First-principles data

Compound	Space group	System	Method	Remark	Result
Al3Sc	Pm-3m	extrinsic superlattice stacking fault on (111), two-layer fault, R = 1/3[-1-12] per layer	LDA on r2SCAN geometries	the same calculation in r2SCAN missed its lab check	planar fault energy 176 mJ/m²
beta-N4Si3	-	Pb_Si center, growth conditions chosen to minimise the dopant's formation energy, chemical potentials of 0 eV (Pb) and -1.6 eV (Si) referenced to the elements	r2SCAN with HSE06 band edges	not converged with the cell's size; not checked against measurements	defect formation energy ΔH_D,q (q = 0, E_F = E_V) 5.57 eV; defect formation energy ΔH_D,q (q = -1, E_F = E_V) 9.56 eV; defect formation energy ΔH_D,q (q = -2, E_F = E_V) 11.90 eV; defect formation energy at mid-gap 5.57 eV
monoclinic P21/c Hf0.5Zr0.5O2 doped with 6.25% Ce on the cation sites	-	in-plane lattice fixed to the polar phase's (001) plane at -3% biaxial strain, most stable orientation of this phase, one Hf15Zr15Ce2O64 special quasirandom structure	GGA-PBEsol	not checked against measurements	smallest pseudocubic lattice constant 4.909 Å; b_pc (a_pc ≤ b_pc ≤ c_pc) 5.103 Å; length of the longest pseudocubic cell edge 5.439 Å
H-passivated AlN(0001)	-	reaction Mg(C5H5)2(g) + H* → MgC5H5* + C5H6(g) (exchange with a surface group; the molecule's C atom bonds to the surface group's H atom, and the rest of the molecule stays on the surface) at a surface Al atom, H coverage of 3/4 monolayer, surface supercell of 1.00 nm²	RPBE//r2SCAN+rVV10	not checked against measurements; the product isn't quite the equation's	reverse activation energy from the adsorbed products 2.54 eV
Si	Fd-3m	ordered Se-for-Si substitution (1 per 16 Si sites), electrically neutral F-43m cell of Si15Se, tensile test along [111], fully relaxed apart from the imposed strain	GGA-PBEsol	-	Cauchy stress at 1% tensile strain 1.10 GPa; Cauchy stress at 2.5% tensile strain 2.78 GPa; Cauchy stress at 5% tensile strain 5.85 GPa; Cauchy stress at 7.5% tensile strain 8.86 GPa; Cauchy stress at 10% tensile strain 11.5 GPa; Cauchy stress at 12.5% tensile strain 13.5 GPa
vapor-phase oxidative addition (OA) step NiCl2 + NH3 → NiH(NH2)Cl2	-	-	PW6B95-D3(BJ) on a saddle from the learned potential OrbMol-v2	not checked against measurements; DFT didn't confirm this saddle	transition-state electronic energy relative to the separated reactants (triplet path) 239.0 kJ/mol
gaseous RuCl3	-	name: ruthenium trichloride	B2GP-PLYP-D3(BJ)//ωB97X-D3(BJ)	-	electronic energy of the S = 1/2 state relative to the S = 3/2 state 0.44 eV; E(sextet) − E(quartet) 0.38 eV
3-atom W cluster on TiN(111) terminated by a complete NH layer at the positions of the next N layer	-	most favorable lying-down configuration	r2SCAN+rVV10	an idealized termination	shortest W-W internuclear distance in the cluster 2.28 Å; shortest distance to a surface N atom 2.01 Å; net Bader charge of the cluster 1.21 e; cluster-projected net spin moment, Hirshfeld scheme 1.6 μB; E_adh (vs. isolated cluster at its as-adsorbed geometry, positive if bound) 3.12 eV
amorphous SiO2 containing one OH for every six silicon atoms (simulated as Si36O75H6)	-	reaction Si-O + NH3 → Si-NH2 + H-O of one molecule with one Si-O bond, at one 1.62 Å bond picked for a low product, with the attacked Si bonded to 4 O, and the leaving O to 2 Si at an angle of 152° to the bond, in the product	r2SCAN+rVV10	the glass is a bond-switching model	Bader atomic charge Q of the attacked silicon centre 3.22 e; Bader charge q(O) of the leaving atom -1.50 e; partial charge (Bader) on the molecule's N -1.64 e; Bader charge on the transferred H atom 0.64 e
clean TiC(100)	-	reaction HfCl4 → HfCl3* + Cl* at a full inhibitor layer of butanethiol (bound by BuSH → C4H9S* + H*; 2.5 per nm²), less one molecule per cell,, lateral cell area: 1.21 nm²	rev-vdW-DF2//r2SCAN+rVV10	not checked against measurements	E_TS relative to the separated reactants -1.53 eV; activation energy E_a referenced to the adsorbed state 1.16 eV; change in transition-state energy due to the inhibitor (inhibited − uninhibited, most favorable site on each) -0.59 eV; ΔE_rxn (separated reactants → adsorbed products) -1.58 eV
amorphous In-Ga-Zn oxide (In:Ga:Zn = 10:1:1)	-	Zn atom (bonded to 5 O at 1.91 to 2.43 Å), defect-free, quenched sample 2	LAK on r2SCAN geometries	such values missed their lab check; a learned potential made the glass; the sign means little, as η is near 1	⁶⁷Zn quadrupole coupling constant (C_Q) 21.1 MHz
reaction CH3* → CH2* + H* on Al-terminated RuAl(100) precovered with 7.4 CH3 per nm²	-	simulation cell of 1.07 nm² in the surface plane	harmonic transition-state theory on r2SCAN+rVV10//rev-vdW-DF2	the same calculation in rev-vdW-DF2 missed its lab check on clean surfaces' barriers; the layer rearranges into a higher form than its reference, and a lower one may exist	log10(k_1/s⁻¹), forward step, T = 200 °C -1.9; log10(k_1/s⁻¹), forward step, T = 300 °C 0.7; log10(k_1/s⁻¹), forward step, T = 400 °C 2.6
oxygen vacancy near the a-SiO2/a-InGaZnO4 interface	-	3.3 Å into the amorphous InGaZnO4 from interface 1, total charge +2, reaction: H in the O vacancy + H on a nearby anion → the vacancy + H2	HISS + transition-state theory with a kT/h prefactor	one path at one site in one model; not checked against measurements	base-10 logarithm of the zero-point-corrected forward rate in s⁻¹ at 125 °C -5.1; base-10 logarithm of the zero-point-corrected forward rate in s⁻¹ at 400 °C 2.5; log10 of the reverse-reaction rate per second with zero-point vibrational energy correction, 125 °C 8.8; log10 of the reverse-reaction rate per second with zero-point vibrational energy correction, 400 °C 10.7
cubic O3Y2	-	Al_Y–Zr_Y, charge -1, C1 symmetry, atom: the defect's Al, with 3 O and 2 Y as neighbours	r²SCAN	the structure may be metastable in r2SCAN	highest local vibrational mode (LVM) frequency with only this atom allowed to move 441 cm-1; middle principal Einstein frequency of the atom with the rest of the lattice held fixed 436 cm-1; Einstein wavenumber along the softest principal axis (all other atoms fixed) 345 cm-1
gaseous AlMeCl2	-	-	PBE0-D3(BJ)	-	electric dipole moment 2.06 D; ε_HOMO -8.89 eV; theoretical ΔE_HOMO-LUMO 7.95 eV; E_ZPVE 101.7 kJ mol⁻¹; S°(298 K) 334 J/(mol K); harmonic vibrational frequency of the most intense IR band 720 cm-1
gas-phase release of a singly charged fluorine cation from ClF2⁺ to form ClF	-	-	ωB97M-V//ωB97X-D3(BJ)	not checked against measurements	dissociation energy at 0 K 7.48 eV